## HfGe2Si3N8 in C2
DFT (PBEsol) results
mean distance d_avg of the 4 nearest atoms from the Hf site: 2.004 Å

## CaCuHfO₄ in I4mm, no. 107
DFT (PBEsol) results
remark: doubtful
mean distance d_avg of the 4 nearest atoms from the Hf site: 2.096 Å

## HfWN₂ in P3m1, no. 156
DFT (PBE) results
remark: doubtful
mean distance d_avg of the 4 nearest atoms from the Hf site: 2.070 Å

## SnHfSiO6 in P2
DFT (PBE) results
mean distance d_avg of the 4 nearest atoms from the Hf site: 1.940 Å

## GeHf₃O₈ in C2, no. 5
DFT (PBE) results
mean distance d_avg of the 4 nearest atoms from the Hf site: 1.942 Å

## HfGeSiO6 in P2
DFT (PBEsol) results
mean distance d_avg of the 4 nearest atoms from the Hf site: 1.926 Å

## Hf₃Si₃N₈ in Pm, no. 6
DFT (PBE) results
mean distance d_avg of the 4 nearest atoms from the Hf site: 2.034 Å

## Ge₂HfN₄ in Pm, no. 6
r2SCAN meta-GGA results
mean distance d_avg of the 4 nearest atoms from the Hf site: 2.014 Å